Computed values

| crystal | symmetry | system | method | remark | result |
|---|---|---|---|---|---|
| α-cristobalite SiO2(101) with 4.9 single silanols per nm² | - | C atom (in C12H14Hf; bonded to 3 H and C; one of 2 alike) of the adsorbed product of the step O-Hf(MeCp)2(OMe)* + H → O-Hf(MeCp)2* + MeOH (earlier: Hf(MeCp)2Me(OMe) binds at O-H and loses Me as CH4), coverage 0.61 per nm² | r2SCAN on r2SCAN+rVV10 geometries | the product may have lower forms | ground-state QTAIM charge of C 0.06 e; Bader charge on core-ionised C, counting the hole's positive charge -1.09 e; adsorbate Bader electron gain in the core-hole state (overstates charge transfer) 0.05; difference between the highest and lowest initial-state C 1s shifts of like atoms 0.25 eV |
| Si(111), with one H on each top Si atom | - | C atom (in CHF2; bonded to H and 2 F, and to Si of the surface) of reacted CF2 (turned into CHF2 (with H from the slab, on Si)), coverage 0.87 per nm² | r2SCAN on r2SCAN+rVV10 geometries | other products may be lower | ground-state QTAIM charge of C 0.54 e; Bader charge on core-ionised C, counting the hole's positive charge 0.00 e; adsorbate Bader electron gain in the core-hole state (overstates charge transfer) 0.32 |
| clean Ru(0001) | - | C atom (in C2H6N; bonded to 3 H and N; C-N 1.45 Å) of the adsorbed product of the step Ta(NMe2)5 → Ta(NMe2)4* + NMe2*, coverage 0.99 per nm² | r2SCAN on r2SCAN+rVV10 geometries | the product may have lower forms | ground-state QTAIM charge of C 0.42 e; Bader charge on core-ionised C, counting the hole's positive charge -0.75 e; adsorbate Bader electron gain in the core-hole state (overstates charge transfer) 0.67 |
| hydroxylated α-Al2O3 (0001) facet with bridge-bonded OH at a surface concentration of 15.3/nm² | - | C atom (in CH4Al; bonded to 3 H and Al) of reacted AlMe (turned into CH4Al (with H from the slab, on O)), coverage 0.73 per nm² | r2SCAN on r2SCAN+rVV10 geometries | other products may be lower | ground-state QTAIM charge of C -0.70 e; Bader charge on core-ionised C, counting the hole's positive charge -1.34 e; adsorbate Bader electron gain in the core-hole state (overstates charge transfer) 0.11 |
| amorphous HfO2 surface with OH at an areal density of 6.7 nm⁻² | - | C atom (bonded to 2 O and C) of intact adsorbed acetic acid, coverage 0.84 per nm² | r2SCAN on r2SCAN+rVV10 geometries | one small patch, and a learned potential made the glass | ground-state QTAIM charge of C 1.62 e |
| 4H-SiC | P63mc | W on Si's site, 4H polytype, charge +2, on the Si site with 4 C at 1.88 to 1.89 Å | r²SCAN | - | C Bader charge (mean of 4 atoms, 2.0 Å from defect centre) -2.26 e; Bader charge on a single C atom at 3.1 Å from the defect centre -2.72 e; Si Bader charge (mean of 9 atoms, 3.1 Å from defect centre) 2.74 e; Bader charge on a single Si atom at 3.2 Å from the defect centre 2.72 e |
| p(2×1)-O/Mo(110) (0.5 ML, threefold hollow) | - | C atom (bonded to O and 2 C) of intact adsorbed acetone, coverage 0.89 per nm² | r2SCAN on r2SCAN+rVV10 geometries | - | ground-state QTAIM charge of C 0.82 e; Bader charge on core-ionised C, counting the hole's positive charge -0.33 e; adsorbate Bader electron gain in the core-hole state (overstates charge transfer) 1.18 |
| bare (100) face of TiN | - | C atom (bonded to 3 H and N; one of 2 alike) of intact adsorbed HNMe2, coverage 0.86 per nm² | r2SCAN on r2SCAN+rVV10 geometries | the hole is probably overscreened in this small cell | Bader charge on core-ionised C, counting the hole's positive charge -0.87 e; adsorbate Bader electron gain in the core-hole state (overstates charge transfer) 0.60 |
| clean W(110) | - | C atom (in C10H10Hf; bonded to H, 2 C and Hf; one of 7 alike) of reacted HfCp2Me2 (split into C10H10Hf (on W) and 2 × CH3 (on W)), coverage 0.88 per nm² | r2SCAN on r2SCAN+rVV10 geometries | other products may be lower | ground-state QTAIM charge of C -0.21 e; Bader charge on core-ionised C, counting the hole's positive charge -1.30 e; adsorbate Bader electron gain in the core-hole state (overstates charge transfer) 0.85; difference between the highest and lowest initial-state C 1s shifts of like atoms 0.47 eV |